Formula & Case & Theory & Remark & log10 of the uptake selectivity for Ru(0001) over SiO2 (ratio of rates) at 150 °C & log10 of the uptake selectivity for Ru(0001) over SiO2 (ratio of rates) at 250 °C \\
\hline
bare Ru(0001) as against amorphous SiO2 with 4.1 × 10¹⁴ OH/cm² & initial uptake of tricarbonyl(trimethylenemethane)ruthenium after the inhibitor acetic acid (100 Pa; a full layer wherever it stays), precursor pressure at the surface 10 Pa & transition-state theory on r2SCAN+rVV10 (no better than guessing on published processes) & this method missed its lab check on sticking probabilities; first steps on ideal surfaces, not a film's selectivity; one patch of a glass that a learned potential made; the reference surface relaxed to a lower form; the slab has a lower form; this approach missed its lab check on selectivity; uptake on Ru(0001) is rough; uptake on SiO2 may be too high & -7.9 & -6.3 \\